Simulation summary

CoPtF6 (P-31c), neutral vacancy on the Co sublattice, 48-atom simulation cell; r2SCAN+rVV10; M_tot per cell 17 Bohr magnetons; maximum site-projected spin moment 2.908 Bohr magnetons
Li2CdSiO4 (Pmn2_1), Bi-on-Si substitution, 1/4 substitution; GGA-PBEsol; M_tot per cell 0.942 Bohr magnetons; maximum site-projected spin moment 0.181 Bohr magnetons
BaAs2O6 (C2/c), Ge substituting for As (6-fold site), 1 in 8; GGA-PBEsol (remark: doubtful); M_tot per cell 0.327 Bohr magnetons; maximum site-projected spin moment 0.028 Bohr magnetons
TiCrAs (P-62m), Al-on-As substitution (next to 6 Cr and 3 Ti), 1/9 substitution; GGA-PBEsol (remark: doubtful); M_tot per cell 1.248 Bohr magnetons
K2NaBP2 (C2/m), Sr-on-K substitution (6-fold site), 1/12 substitution; GGA-PBEsol (remark: doubtful: the moment doesn't fit the electron count, so bands are partly filled on this k-mesh); M_tot per cell 0.735 Bohr magnetons; maximum site-projected spin moment 0.038 Bohr magnetons
MgNi2AsO6 (R3), Co-on-Ni substitution (site 2 of 2), 1/8 substitution; HSE06 hybrid DFT; M_tot per cell 11 Bohr magnetons; maximum site-projected spin moment 1.700 Bohr magnetons
wolframite-type NiMoO4, Ca-on-Mo substitution, 12.5% Ca-doped; r2SCAN meta-GGA (remark: not the ground state); M_tot per cell 12 Bohr magnetons; maximum site-projected spin moment 1.621 Bohr magnetons
Ba2LaRuO6 (R-3), Li-on-Ru substitution, 1/4 substitution; r2SCAN+rVV10 (remark: not the ground state; doubtful: the moment doesn't fit the electron count, so bands are partly filled on this k-mesh); M_tot per cell 10.41 Bohr magnetons; maximum site-projected spin moment 1.550 Bohr magnetons
CsKSeF6 (P312), neutral K interstitial, 27-atom cell; GGA-PBEsol; M_tot per cell 1 Bohr magnetons; maximum site-projected spin moment 0.168 Bohr magnetons
FeCo7Ni2 (P3m1), Zn-on-Co substitution (site 3 of 7), 14.3% Zn-doped; DFT-LDA (remark: doubtful); M_tot per cell 12.5 Bohr magnetons
ZrP2S6 (P4_2/m), Pb-on-P substitution, 1/8 substitution; GGA-PBEsol; M_tot per cell 1 Bohr magnetons; maximum site-projected spin moment 0.317 Bohr magnetons
TiN3Cl3 (P-1), neutral vacancy on the Ti sublattice, 28-atom simulation cell; SCAN+rVV10; M_tot per cell 2 Bohr magnetons; maximum site-projected spin moment 0.394 Bohr magnetons
Sr2H3NO6 (P-62m), Si-on-N substitution, 16.7% Si-doped; r2SCAN+D3(BJ); M_tot per cell 0.994 Bohr magnetons; maximum site-projected spin moment 0.046 Bohr magnetons
SnGeSi2O8 (P2), Bi substituting for Sn, 1 in 4; optB88-vdW; M_tot per cell 0.999 Bohr magnetons; maximum site-projected spin moment 0.242 Bohr magnetons
ScAsS (P4/nmm), neutral vacancy on the S sublattice, 48-atom simulation cell; r2SCAN+D3(BJ) (remark: doubtful: the moment doesn't fit the electron count, so bands are partly filled on this k-mesh); M_tot per cell 0.919 Bohr magnetons; maximum site-projected spin moment 0.078 Bohr magnetons
Ba3Ru2NiO9 (P-3m1), neutral Ba vacancy (site 1 of 2), 30-atom cell; r2SCAN meta-GGA (remark: not the ground state; doubtful); M_tot per cell 3.998 Bohr magnetons; maximum site-projected spin moment 1.481 Bohr magnetons
zinc blende GaN (F-43m), Ag-on-Ga substitution, 1/16 substitution; r2SCAN+D3(BJ); M_tot per cell 2 Bohr magnetons; maximum site-projected spin moment 0.364 Bohr magnetons
InGa5PSb5 (P3m1), Zn-on-Ga substitution (site 1 of 5), 1/20 substitution; r2SCAN+D3(BJ) (remark: doubtful: the moment doesn't fit the electron count, so bands are partly filled on this k-mesh); M_tot per cell 0.736 Bohr magnetons; maximum site-projected spin moment 0.056 Bohr magnetons
ordered W0.5Mo0.5STe (R3m), N-on-S substitution (next to 3 Mo), 1/8 substitution; r2SCAN+rVV10 (remark: doubtful: the moment doesn't fit the electron count, so bands are partly filled on this k-mesh); M_tot per cell 0.778 Bohr magnetons; maximum site-projected spin moment 0.136 Bohr magnetons
NpOSe (P4/nmm), neutral vacancy on the Se sublattice, 24-atom simulation cell; PBEsol+SOC; M_tot per cell 23.22 Bohr magnetons; maximum site-projected spin moment 3.008 Bohr magnetons; largest orbital moment magnitude on any atom 2.798 Bohr magnetons
HfSn2SiO8 (I-4m2), neutral vacancy on the Si sublattice, 48-atom simulation cell; r2SCAN-L; M_tot per cell 4 Bohr magnetons; maximum site-projected spin moment 0.629 Bohr magnetons
MgHfTi2O7 (C2), neutral Ti interstitial, 33-atom cell; GGA-PBEsol (remark: doubtful: two programs disagree under PBEsol); M_tot per cell 2 Bohr magnetons
MoO3-II, Gd-on-Mo substitution, 1/8 substitution; r2SCAN+rVV10; M_tot per cell 4 Bohr magnetons; maximum site-projected spin moment 6.914 Bohr magnetons
3C-SiC, Re-on-Si substitution, 1/27 substitution; GGA-PBEsol (remark: doubtful: the moment doesn't fit the electron count, so bands are partly filled on this k-mesh); M_tot per cell 1.729 Bohr magnetons; maximum site-projected spin moment 0.739 Bohr magnetons
ordered Ba0.5Sr0.5SnSe2 (P2/m), Ag-on-Sn substitution (site 1 of 2), 1/8 substitution; GGA-PBEsol (remark: doubtful: the moment doesn't fit the electron count, so bands are partly filled on this k-mesh); M_tot per cell 0.584 Bohr magnetons; maximum site-projected spin moment 0.041 Bohr magnetons
LiF2H (R-3m), O-on-F substitution, 1/16 substitution; r2SCAN meta-GGA; M_tot per cell 1 Bohr magnetons
In4Ga2P3As3 (P-4m2), neutral In on the As site (next to 4 Ga), 24-atom simulation cell; LAK (remark: doubtful); M_tot per cell 0.222 Bohr magnetons; maximum site-projected spin moment 0.045 Bohr magnetons
FeAl2 (Fddd), Rh-on-Fe substitution, 1/16 substitution; r2SCAN+rVV10 (remark: doubtful: the moment doesn't fit the electron count, so bands are partly filled on this k-mesh); M_tot per cell 0.852 Bohr magnetons; maximum site-projected spin moment 1.743 Bohr magnetons
Cd4Zn2S5Te (P1), Sb-on-S substitution (site 5 of 5), 1/10 substitution; optB86b-vdW (remark: doubtful); M_tot per cell 0.332 Bohr magnetons; maximum site-projected spin moment 0.066 Bohr magnetons
HgTe (P3221), Mo substituting for Hg, 1 in 12; r2SCAN+rVV10 (remark: doubtful: the moment doesn't fit the electron count, so bands are partly filled on this k-mesh); M_tot per cell 2.222 Bohr magnetons; maximum site-projected spin moment 2.208 Bohr magnetons
Rb2Mg3GeP4 (C222), S-on-P substitution, 1/16 substitution; r2SCAN meta-GGA; M_tot per cell 1 Bohr magnetons; maximum site-projected spin moment 0.193 Bohr magnetons
Bi2CN17 (P1), distant dopant pair; MS-PBEl; M_tot per cell 2 Bohr magnetons; maximum site-projected spin moment 0.368 Bohr magnetons